Simulation summary

protonolysis reaction Pt(CH3)(OH)(CO)2(g) + H2O(g) → Pt(OH)2(CO)2(g) + CH4(g); transition-state theory with Eckart tunneling on PW6B95-D3(BJ)//ωB97X-D3(BJ) (remark: the same calculation in ωB97M-V missed its lab check on rates); log10 of the rate constant in cm³ molecule⁻¹ s⁻¹ (100 °C, high-pressure limit) -42.1; log10 of the rate constant in cm³ molecule⁻¹ s⁻¹ (200 °C, high-pressure limit) -36.3; log10 of the rate constant in cm³ molecule⁻¹ s⁻¹ (300 °C, high-pressure limit) -32.3; log10 of the rate constant in cm³ molecule⁻¹ s⁻¹ (400 °C, high-pressure limit) -29.5
the gas-phase protolysis AlH(CH3)2 + CH3CH2OH → AlH(CH3CH2O)(CH3) + CH4; transition-state theory with Eckart tunneling on r²SCAN-D4//ωB97X-D3(BJ) (remark: the same calculation in ωB97M-V missed its lab check on rates; overstated, as the saddle lies below the reactants); log10 of the rate constant in cm³ molecule⁻¹ s⁻¹ (100 °C, high-pressure limit) -9.8; log10 of the rate constant in cm³ molecule⁻¹ s⁻¹ (200 °C, high-pressure limit) -10.8; log10 of the rate constant in cm³ molecule⁻¹ s⁻¹ (300 °C, high-pressure limit) -11.5; log10 of the rate constant in cm³ molecule⁻¹ s⁻¹ (400 °C, high-pressure limit) -11.9